Simulation summary

The reaction O-H* + Ru(EtCp)(dmpd) → O-Ru(EtCp)* + Hdmpd (Ru(EtCp)(dmpd) = (2,4-dimethylpentadienyl)(ethylcyclopentadienyl)ruthenium) at a full inhibitor layer of bis(dimethylamino)dimethylsilane (bound by SiMe2(NMe2)2 + H* → SiC4H12N* + C2H7N; 2.1 per nm²) on amorphous SiO2 with 4.1 OH per nm² (1.45 nm² cell, gas at 10 Pa) was studied in transition-state theory on rev-vdW-DF2//r2SCAN+rVV10 (remark: not checked against measurements; one patch of a glass that a learned potential made; the slab has a lower form; with estimated vibrations), where its base-10 logarithm of the per-site net rate in s⁻¹ at 150 °C, assuming no competing reactions equals -15.9, its base-10 logarithm of the per-site net rate in s⁻¹ at 250 °C, assuming no competing reactions equals -11.9 and its base-10 logarithm of the per-site net rate in s⁻¹ at 350 °C, assuming no competing reactions equals -9.1.